W at the Σ13 (431)[-111] symmetric tilt grain boundary in bcc Mo, substituting for Mo, 0.99 solute atoms per nm² by r2SCAN + Landauer transport (remark: this method missed its lab check on pure metals' clean boundaries; the solute hardly binds there; the solute's site lies off the boundary plane; may not be converged) → increase in resistance-area product over the clean boundary -0.002 fΩ m², resistance-area product 0.809 fΩ m², average electron reflection coefficient 48.9 %, ballistic Landauer conductance per unit area 0.6051 ×10¹⁵ S/m²
Co at the Σ7 (111) twist grain boundary in fcc Cu, substitutional solute on the Cu site, 2.58 atoms nm⁻² by r2SCAN + Landauer transport (remark: this method missed its lab check on pure metals' clean boundaries; the solute hardly binds there; the solute's site lies off the boundary plane; the solute changed the boundary's structure; the functionals differ widely on the added resistance; what a magnetic solute adds depends strongly on the functional; may not be converged) → increase in resistance-area product over the clean boundary 0.052 fΩ m², resistance-area product 0.156 fΩ m², average electron reflection coefficient 14.8 %, ballistic Landauer conductance per unit area 0.9507 ×10¹⁵ S/m²
interstitial O at the asymmetric 86° grain boundary (8 -9 1 5)/(4 -3 -1 -15) in hcp Ru, site ranked 1 of 143 from the most stable by a learned potential, 0.97 solute atoms per nm² by r2SCAN + Landauer transport (remark: this method missed its lab check on pure metals' clean boundaries) → increase in resistance-area product over the clean boundary 0.037 fΩ m², resistance-area product 0.851 fΩ m², mean probability of electron backscattering into the (8 -9 1 5) grain for incidence from that grain 55.4 %, mean probability of electron backscattering into the (4 -3 -1 -15) grain for incidence from that grain 61.1 %, ballistic Landauer conductance per unit area 0.6844 ×10¹⁵ S/m²
NiAl (CsCl structure) Σ3 (111)[1-10] STGB containing Mn substituted for Al, number of solute atoms per unit GB area = 3.52 nm⁻² by r2SCAN + Landauer transport (remark: this method missed its lab check on pure metals' clean boundaries; what a magnetic solute adds depends strongly on the functional; may not be converged) → increase in resistance-area product over the clean boundary 0.267 fΩ m², resistance-area product 0.966 fΩ m², average electron reflection coefficient 51.1 %, ballistic Landauer conductance per unit area 0.5286 ×10¹⁵ S/m²